First-principles data

a (11-20)-oriented rhombohedral HgNaF3 surface (No. 161) (slab thickness = 11.7 Å) was studied in r2SCAN+D3(BJ)-ATM, where its E_vac − E_CBM equals 5.03 eV.
Within HSEsol, a (100)-oriented tetragonal TaHfScO6 surface (No. 102) (slab thickness = 4.8 Å) is found to have an E_vac − E_CBM of 3.32 eV.
Y substituting for Sc in a sheet of ScInS3 (1 in 4) was studied in PBEsol (remark: doubtful), where its E_vac − E_CBM equals 4.58 eV.
Within r2SCAN+D3(BJ), a 2D slab of monoclinic ordered MoSe1.6Te0.4 (No. 8) (1L) is found to have an E_vac − E_CBM of 3.91 eV.
A 2D slab of monoclinic ZrTeS4 (No. 12) (1L) was studied in HSE06+D3, where its E_vac − E_CBM equals 4.53 eV.
Within PBEsol, a (001)-oriented tetragonal AgYS2 surface (No. 113) (slab thickness = 4.1 Å) is found to have an E_vac − E_CBM of 3.57 eV.
The (010) surface of AgHgSI (P212121) (11.3 Å film) was studied in TASK, where its E_vac − E_CBM equals 3.34 eV.
The (11-20) surface of RbBiF6 (R-3) (3.9 Å film) was studied in TM, where its E_vac − E_CBM equals 5.76 eV.